Calculated properties

Task: estimate the PET-OMat-S (machine-learned potential) result for Sr substituting for Rb (next to 4 As, 4 Ca, 4 Rb and 2 Sb) in Rb2Ca2AsSb (space group P4mm) (under +1.5% of biaxial strain in the (001) plane, 1 in 8).
Answer: ΔE_sub 0.4 eV

Task: estimate the r2SCAN result for a substitutional arsenic impurity at the selenium site (As_Se) in rock-salt PbSe (space group Fm3̄m, No. 225) (site fraction 1/16).
Answer: ΔE_sub 1.8 eV

Task: estimate the MACE-MPA-0 (machine-learned potential) result for a substitutional scandium impurity at the titanium site (Sc_Ti) in orthorhombic TiSi (space group Cmmm, No. 65) (site fraction 1/16).
Answer: ΔE_sub 0.2 eV

Task: estimate the optB88-vdW result for a substitutional aluminum impurity at the tin site (Al_Sn) in kesterite Cu₂ZnSnSe₄ (site fraction 1/4) (remark: doubtful: it includes the strain energy of another functional's geometry).
Answer: ΔE_sub -1.4 eV

Task: estimate the AM05 result for a substitutional arsenic impurity at the germanium site (As_Ge) (site 2 of 2) in monoclinic GeSi₆ (space group Cm, No. 8) (site fraction 1/6) (remark: doubtful: it includes the strain energy of another functional's geometry).
Answer: ΔE_sub 0.5 eV

Task: estimate the PET-OMat-S (machine-learned potential) result for a substitutional hafnium impurity at the titanium site (Hf_Ti) in perovskite Ti₃AlC (site fraction 1/24).
Answer: ΔE_sub 0.3 eV

Q: What does PBE+D3(BJ) give for a substitutional tantalum impurity at the molybdenum site (Ta_Mo) in hexagonal ordered W₀.₅Mo₀.₅STe (space group P6̄m2, No. 187) (site fraction 1/4)?
A: The ΔE_sub is -1.3 eV.

Task: estimate the r2SCAN result for a substitutional manganese impurity at the cobalt site (Mn_Co) (site 2 of 3) in monoclinic Li₄Co₃OF₈ (space group Cm, No. 8) (site fraction 1/9).
Answer: ΔE_sub -1.2 eV

Task: estimate the PET-OMat-S (machine-learned potential) result for a substitutional cadmium impurity at the aluminum site (Cd_Al) in a sheet of AlCl₃ (site fraction 1/8).
Answer: ΔE_sub 2.8 eV

Task: estimate the PBE result for a substitutional zinc impurity at the scandium site (Zn_Sc) (site 2 of 2) in tetragonal CdSc₂S₄ (space group I4̄, No. 82) (site fraction 1/10).
Answer: ΔE_sub 4.1 eV

Q: What does r2SCAN give for a substitutional zinc impurity at the aluminum site (Zn_Al) in orthorhombic ordered Ga₀.₅Al₀.₅P₀.₅As₀.₅ (space group Pmm2, No. 25) (site fraction 1/8)?
A: The ΔE_sub is 1.4 eV.

Task: estimate the r2SCAN result for a substitutional zinc impurity at the aluminum site (Zn_Al) (next to 3 Al and 11 Li) in monoclinic Li₅Al₄ (space group C2/m, No. 12) (site fraction 1/32).
Answer: ΔE_sub -0.1 eV